DFT results

SnTeSe₄ [No. 12] was studied in r²SCAN+rVV10 shifted to the HSE06 gap, where its computed onset above band gap equals 0.86 eV, its onset of direct absorption at 10 per μm equals 1.60 eV, its direct absorption at 589 nm equals 29 per μm and its efficiency of an ideal solar cell 0.5 μm thick by direct absorption equals 6.7 %. Within DFT (r2SCAN), ScTi₃Ir₄ [No. 123] is found to have an absorption of a small sphere in water (400 to 700 nm) of 9.3 μm²/μm³ and an absorption of a small sphere in water (700 to 1350 nm) of 4.7 μm²/μm³. K₂Mn(SO₄)₂·2H₂O [No. 2] was studied in r²SCAN+U, where its largest spin moment within a sphere equals 4.29 μB. Within DFT (r2SCAN), Ti2Mn3Fe [R-3m] is found to have an elastic constant (C11) of 243 GPa, an elastic constant (C12) of 81.4 GPa, an elastic constant (C13) of 90.6 GPa, an elastic constant (C33) of 296 GPa, an elastic constant (C44) of 96.7 GPa and an elastic constant (C14) of 10.8 GPa. Within DFT (r2SCAN), La₂IrAu₃Al₄ [No. 115] is found to have an electrons per atom (filled shells, Au 5d) of 9.5, a band centre from the Fermi level (filled shells, Au 5d) of -5.56 eV, an electrons per atom (filled shells, Al 3p) of 2.2 and a band centre from the Fermi level (filled shells, Al 3p) of -3.10 eV. Mg₁₄InGa [No. 123] was studied in DFT (r2SCAN) (remark: metallic, and in good metals electrons carry most of the heat), where its bulk over shear modulus equals 1.90, its longitudinal sound speed equals 5.38 km/s, its transverse sound speed equals 2.99 km/s, its mean sound speed equals 3.33 km/s, its Debye temperature equals 354 K and its minimum lattice thermal conductivity equals 0.81 W/(m K). Within DFT (r2SCAN), ErCdGa [P-62m] is found to have a nearest neighbours (Cd–Ga) of 2.73 Å and a nearest neighbours (Er–Ga) of 3.04 Å. Within DFT (r2SCAN), Hf₃Nb₂Sn₃ [No. 193] is found to have an interband ε2 (0.5 eV) of 51, an interband ε2 (0.75 eV) of 29, an interband ε2 (1 eV) of 25, an interband ε2 (1.25 eV) of 22, an interband ε2 (1.5 eV) of 24 and an interband ε2 (2 eV) of 26.